Calculated properties

HSE06 on r²SCAN geometries predicts that an In atom (bonded to 6 O; 3.63 Å from the defect) at an O vacancy holding one H (charge +1; as H on metal; the missing O was bonded to 3 In; nearest metals In at 2.1 Å, In at 2.3 Å, In at 2.4 Å, Zn at 3.1 Å and In at 3.8 Å) in amorphous indium zinc oxide with an atomic In:Zn ratio of 5:1 (remark: such values missed their lab check, which had only other elements; a learned potential made the glass) has a ¹¹⁵In quadrupolar coupling constant C_Q of 333 MHz.